Simulation summary

Q: What does r²SCAN give for Sc₃S₄ (I4/mmm, #139)?
A: The E_form is -2.2 eV per atom.

Q: What does Boltzmann equation in r²SCAN give for NdFeO3 (Pnma) (remark: without scattering by spins)?
A: The κL anisotropy (max/min) at 300 K from the r²SCAN phonon BTE is 1.30, the minimum over directions of the lattice thermal conductivity κl at 300 K from r2SCAN Boltzmann transport is 4.43 W/mK and the average κL (r2SCAN, 300 K) is 5.31 W/mK.

Q: What does r²SCAN give for spinel MgCr₂S₄?
A: The shear modulus G is 36 GPa and the Young's modulus is 95 GPa.

Q: What does GGA-PBEsol give for MgPd7Au4 (P-1)?
A: The E_form is -0.2 eV per atom.

Task: estimate the r²SCAN result for the (010) surface of ThRu2Al10 (Cmcm).
Answer: electron work function 4.5 eV

Task: estimate the r²SCAN result for Ti₂AlGe₃ (Amm2, #38).
Answer: r.m.s. velocity on the Fermi surface 4.40 10⁵ m/s

Task: estimate the r²SCAN result for the (110) surface of Ti2NbAl (Cmcm).
Answer: surface formation energy 2.1 J m-2

Task: estimate the HSE result for CuCdGaS₃ (Cm, #8) (remark: without LO-TO splitting).
Answer: top zone-centre optical mode 377 cm⁻¹

Q: What does linear response in r²SCAN give for La₂SeCl₂ (R-3m, #166)?
A: The electron-phonon coupling strength is 0.49.

Q: What does r²SCAN give for Ti₈GeSi₇ (P-1, #2)?
A: The calculated density is 4.55 g/cc, the energy relative to competing phases is 8 meV/atom, the atomization energy per atom is 5.40 eV per atom and the density of states at the Fermi level is 0.24 per eV per atom.

Q: What does Meep, on r²SCAN give for Ca₃Gd₂Bi₃ (P6₃/mcm, #193)?
A: The ER of the wire-grid polarizer (WGP) at 365 nm is 28.7 dB and the wire-grid transmission for the passed polarisation at 365 nm is 65 %.

Q: What does r²SCAN give for CaPr2Cu4P4 (P-3m1) (remark: 4f moments left out)?
A: The net magnetization is 0.0 μB per atom.

Q: What does r²SCAN+rVV10 give for antiperovskite Sc₃PbB?
A: The net magnetization is 0.0 μB per atom.

Task: estimate the r²SCAN result for LuPt₂B (P6₂22, #180).
Answer: volume 16 Å^3/atom

Task: estimate the r²SCAN result for a (100) slab of Fe₁₁Co₅ (P4/mmm, #123).
Answer: surface formation energy 2.8 J m-2

Q: What does HSE give for Sr₂CdSbP (Cmc2₁, #36)?
A: The theoretical band gap is 1.0 eV.

Q: What does r²SCAN+rVV10 give for Bi4GaTe7 (P-3m1)?
A: The width of the spectral range with hyperbolic behavior is 0.00 eV, the C* value in CIELAB colour space is 6, the lightness in CIE L*a*b* colour space is 85, the colour coordinate a* is -2, the b* value is -5 and the minimum principal-axis plasma energy ħω_p,min is 0.99 eV.

Q: What does HSE give for Cs2HgTe (Fm-3m)?
A: The theoretical band gap is 2.4 eV.

Task: estimate the r²SCAN+DMFT at 600 K with a fixed double counting result for Mn₃Fe (Immm, #71) (double counting: fixed, bands: r2scan, kelvin: 600, wavelength: 5000).
Answer: energy gap of the paramagnetic phase in the DMFT optical-response calculation 0.0 eV, reflectance at a wavelength of 5000 nm from dynamical mean-field theory 88 %, DMFT-calculated linear absorption coefficient for 5000 nm light 37.4 per μm, DMFT optical conductivity integrated up to 0.5 eV, normalized to the band-structure value 58 %, DMFT solar absorptance of a flat surface 28.9 % and light transmittance τv (metal film, thickness 10 nm, DMFT) 15 %

Task: estimate the r²SCAN result for B₈O (Cm, #8).
Answer: lattice contribution to the thermal conductivity along a at 300 K (Boltzmann transport, r2SCAN functional) 131.82 W/mK, b-axis κl at T = 300 K obtained by solving the BTE with the r²SCAN functional 110.53 W/mK, lattice thermal conductivity κL in the c direction at 300 K from the phonon BTE with the r2SCAN functional 96.83 W/mK, phonon mean free path at 50% cumulative lattice thermal conductivity at 300 K (BTE, r2SCAN) 406.6 nm, κL (avg., isotopically pure, 300 K, r2SCAN-BTE) 124.38 W/mK and Γ_4ph/Γ_total of heat-carrying phonons at 300 K (r2SCAN, BTE) 1.0 %

Q: What does r²SCAN+rVV10 give for Sc₄AsTe₃ (Cmmm, #65)?
A: The net magnetization is 0.0 μB per atom.

Q: What does r²SCAN+rVV10 give for Ag2AlBSe4 (I-4)?
A: The volume is 22 Å^3/atom.

Task: estimate the r²SCAN+U result for a (01-15) slab of SrNi₄O₈ (R-3m, #166).
Answer: surface formation energy 0.9 J m-2

Task: estimate the HSE result for stannite Cu₂BeSnS₄.
Answer: volume 18 Å^3/atom

Task: estimate the r²SCAN result for Na₆GaNb₃Si₆O₂₄ (P1, #1).
Answer: volume 13 Å^3/atom

Q: What does r²SCAN+U give for CrZr₂O₆ (P-1, #2)?
A: The Λ50 (r2SCAN+U phonon BTE, 300 K) is 18.8 nm and the Γ_4ph/Γ_total of heat-carrying phonons at 300 K (r2SCAN+U, BTE) is 2.3 %.

Task: estimate the r²SCAN result for a (100) slab of MnGaAl₂ (P4₂/mnm, #136).
Answer: surface formation energy 1.5 J m-2

Q: What does r²SCAN+D4 give for Sc₄SbTe₃ (I4/mmm, #139)?
A: The net magnetization is 0.0 μB per atom.

Q: What does r²SCAN give for Zn₃SeS₂ (Cc, #9)?
A: The calculated density is 4.56 g/cc, the energy relative to competing phases is 6 meV/atom and the atomization energy per atom is 3.07 eV per atom.

Task: estimate the HSE result for Rb₂InGe₄As₇ (Cm, #8).
Answer: MFP below which phonons contribute 50% of κ_lat at 300 K (HSE06, BTE) 11.0 nm, average lattice thermal conductivity without isotope scattering at 300 K from the Boltzmann transport equation using HSE06 1.29 W/mK and four-phonon scattering rate normalized to the total rate for heat-carrying phonons at 300 K (BTE at the HSE06 level) 17.0 %

Q: What does r²SCAN give for Cu₃Se₂S (Cmcm, #63)?
A: The net magnetization is 0.0 μB per atom.

Q: What does r²SCAN give for the (310) surface of ScZr2Ga2 (P4/mbm)?
A: The electron work function is 3.8 eV.